DFT results

compound & space group & case & functional & remark & ¹⁷O isotropic hyperfine coupling constant [MHz] & oxygen-17 anisotropic hyperfine constant b, defined by A∥ = a + 2b [MHz] & ¹⁷O quadrupole coupling constant [MHz] & Voronoi atomic spin population ρ [electrons] \\
\hline
α-quartz silicon dioxide & P3$_2$21 & carbon-carbon pair (C$_\text{Si}$–C$_\text{O}$), charge -1, spin 1/2, about C1 symmetry, nucleus: O with 1 C at 1.41 Å and 1 Si at 1.62 Å, 2.45 Å from the atom with the most spin & PBEsol on HSE06 geometries & this charge is never the stable one & -23.1 & -4.43 & -9.45 & 0.029 \\
o-hafnia & Pca2$_1$ & silicon-on-hafnium substitution (Si$_\text{Hf}$), charge -1, spin 1/2, about C1 symmetry, nucleus: O with 3 Hf at 2.07 to 2.19 Å, 2.55 Å from the atom with the most spin & PBEsol on HSE06 geometries & the electron may be partly the host's own & -23.0 & -3.25 & 1.18 & 0.035 \\